Calculated properties

With optB88-vdW, we obtain for the (110) surface of Ti4AgCu in P4/mmm (6.2 Å film) a mean density of states in a window of roughly ±0.2 eV centred on EF of 1.760 states/eV per atom. With GGA-PBEsol, we obtain for a (001) slab of orthorhombic Hf1 N5 Ti2 V2 in Immm (15.0 Å film) a mean density of states in a window of roughly ±0.2 eV centred on EF of 0.616 states/eV per atom. Calculations on a (110) slab of tetragonal Al1 Co2 Ti1 in P4/mmm (4.1 Å film) with DFT-LDA yield a mean density of states in a window of roughly ±0.2 eV centred on EF of 0.854 states/eV per atom. With WC, we obtain for a (0001) slab of dhcp cobalt metal (9.9 Å film) a mean density of states in a window of roughly ±0.2 eV centred on EF of 0.946 states/eV per atom, a spin polarization P close to the Fermi level of -65.75 % and a maximum local spin moment of 1.715 Bohr magnetons. With PW91, we obtain for a (100) slab of orthorhombic Pd1 Si2 Ti1 in Pmn2₁ (3.9 Å film) a mean density of states in a window of roughly ±0.2 eV centred on EF of 0.688 states/eV per atom. Calculations on the (11-20) surface of In2Al5 in R-3m (4.6 Å film) with optB88-vdW (remark: doubtful) yield a mean density of states in a window of roughly ±0.2 eV centred on EF of 0.477 states/eV per atom. Calculations on NbWMoS6 in Cm with rev-vdW-DF2 yield a mean density of states in a window of roughly ±0.2 eV centred on EF of 0.333 states/eV per atom. Calculations on a 2D sheet of monoclinic Pd1 Se6 Ta2 in C2/m (1 layer) with r²SCAN+rVV10 yield a mean density of states in a window of roughly ±0.2 eV centred on EF of 0.112 states/eV per atom.